First-principles data

[PBEsol] PtPdGe2(010) surface (space group Pmn2_1), 5.8-Å-thick slab: workfunction = 4.8 eV